Formula & Functional & Remark & Result \\
\hline
gas-phase reaction AlMeCl2(PH3) → AlMeCl2 + PH3 & ωB97M-V//PBE0-D3(BJ) & this method missed its lab check & reaction free energy at 298 K and 1 bar 13 kJ mol⁻¹; reaction free energy at 500 K and 1 bar -17 kJ mol⁻¹; reaction free energy at 700 K and 1 bar -46 kJ mol⁻¹ \\
the gas-phase reaction WOCl4(PH3) → WOCl4 + PH3 & ωB97M-V//PBE0-D3(BJ) & this method missed its lab check & reaction free energy at 298 K and 1 bar -1 kJ mol⁻¹; reaction free energy at 500 K and 1 bar -30 kJ mol⁻¹; reaction free energy at 700 K and 1 bar -58 kJ mol⁻¹ \\
gas-phase reaction La(OMe)3 + H2O → La(OH)(OMe)2 + MeOH & ωB97M-V//PBE0-D3(BJ) & not checked against measurements & reaction free energy at 298 K and 1 bar -2 kJ mol⁻¹; reaction free energy at 500 K and 1 bar -8 kJ mol⁻¹; reaction free energy at 700 K and 1 bar -15 kJ mol⁻¹ \\
gas-phase reaction InMe2(NiPr2) → InMe2(NHiPr) + propene & ωB97M-V//PBE0-D3(BJ) & not checked against measurements & reaction free energy at 298 K and 1 bar 6 kJ mol⁻¹ \\